First-principles data

r2SCAN on HSE06 geometries run on AlN, (C_N–Ti_Al) defect complex, charge +1, spin 1/2, about C3v symmetry, nucleus: N with 1 Ti at 1.92 Å and 3 Al at 1.92 to 1.93 Å, 3.15 Å from the atom with the most spin, mean of 3 alike (remark: in a test radical the isotropic part was over 25% off the all-electron value) finished: ¹⁴N Fermi contact hyperfine constant = -0.95 MHz, dipolar hyperfine coupling T of ¹⁴N (A∥ = A_iso + 2T) = 0.08 MHz
DD-PBE0 on HSE06 geometries run on GaN, (Cd_Ga–Mn_Ga) defect complex, charge +1, spin 1, about Cs symmetry, nucleus: N with 1 Mn at 1.74 Å, 2 Ga at 2.01 Å and 1 Cd at 2.28 Å, 1.74 Å from the atom with the most spin finished: ¹⁴N Fermi contact hyperfine constant = -2.94 MHz, dipolar hyperfine coupling T of ¹⁴N (A∥ = A_iso + 2T) = -1.96 MHz, CQ(¹⁴N) = 1.01 MHz, site spin magnetisation (Voronoi-cell integration) = -0.023 electrons
PBEsol on HSE06 geometries run on BN in F-43m, Fe on B's site, charge 0, spin 5/2, about Td symmetry, nucleus: N with 4 B at 1.54 to 1.57 Å, 3.98 Å from the atom with the most spin, mean of 12 alike finished: ¹⁴N Fermi contact hyperfine constant = 0.99 MHz, dipolar hyperfine coupling T of ¹⁴N (A∥ = A_iso + 2T) = 0.25 MHz, CQ(¹⁴N) = -0.30 MHz, site spin magnetisation (Voronoi-cell integration) = 0.015 electrons